Computed values

According to PBE0-D3(BJ)//ωB97X-D3(BJ), the gas-phase protolysis SiHCl3 + HBr → SiBrCl3 + H2 has a reaction enthalpy at 298 K of -68.4 kJ/mol.

At the r2SCAN-D4//ωB97X-D3(BJ) level, the homogeneous gas-phase protolytic reaction between W(OH)2Cl3 and H2O producing W(OH)3Cl2 and HCl (remark: the same calculation in ωB97M-V missed its lab check on transition metals' reaction enthalpies; strong spin-orbit coupling is left out) shows a reaction enthalpy at 298 K of 5.8 kJ/mol.

At the PW6B95-D3(BJ)//ωB97X-D3(BJ) level, the gas-phase abstraction SiH(N(CH3)2)3 + CH3 → SiH(N(CH2)(CH3))(N(CH3)2)2 + CH4 shows a reaction enthalpy at 298 K of -65.8 kJ/mol.

At the CCSD(T)//ωB97X-D3(BJ) level, the homogeneous gas-phase protolytic reaction between SiHCl3 and PH3 producing PH2SiCl3 and H2 shows a reaction enthalpy at 298 K of -7.7 kJ/mol.

At the PW6B95-D3(BJ)//ωB97X-D3(BJ) level, the gas-phase addition of H2O to copper mono(acetylacetonate) affording CuH(acac)(OH) (acac: acetylacetonate) (remark: the same calculation in ωB97M-V missed its lab check on transition metals' reaction enthalpies; a species has a lower, rearranged form) shows a reaction enthalpy at 298 K of 101.9 kJ/mol.

At the PBE0-D3(BJ)//ωB97X-D3(BJ) level, the homogeneous gas-phase protolytic reaction between SiCl3OH and H2O producing SiCl2(OH)2 and HCl shows a reaction enthalpy at 298 K of -16.8 kJ/mol.

According to ωB97M-V//ωB97X-D3(BJ), the gas-phase ligand exchange NbH3Cl2 + AlH3 → NbH4Cl + AlH2Cl (remark: not checked against measurements) has a reaction enthalpy at 298 K of 44.1 kJ/mol, a Gibbs energy of reaction at 100 °C and 1 bar of 35.7 kJ/mol, a Gibbs energy of reaction at 200 °C and 1 bar of 33.2 kJ/mol, a Gibbs energy of reaction at 300 °C and 1 bar of 30.6 kJ/mol and a Gibbs energy of reaction at 400 °C and 1 bar of 28.0 kJ/mol.

According to ωB97M-V//ωB97X-D3(BJ), the homogeneous gas reaction in which RhHCl2 and SiH4 swap ligands to yield RhH2Cl and SiH3Cl (remark: not checked against measurements) has a reaction enthalpy at 298 K of -64.3 kJ/mol, a Gibbs energy of reaction at 100 °C and 1 bar of -64.6 kJ/mol, a Gibbs energy of reaction at 200 °C and 1 bar of -65.2 kJ/mol, a Gibbs energy of reaction at 300 °C and 1 bar of -65.7 kJ/mol and a Gibbs energy of reaction at 400 °C and 1 bar of -66.4 kJ/mol.